DFT results

HfSn2 in Cmcm, +1.5% shear strain between [001] and [010] by DFT-LDA → mean density of states in a window of roughly ±0.2 eV centred on EF 0.383 states/eV per atom
InTe2 in P-3m1, trigonal, -1% isotropic strain within the (10-10) plane by HSEsol → mean density of states in a window of roughly ±0.2 eV centred on EF 0.482 states/eV per atom, mean Fermi speed 8.561 10⁵ m/s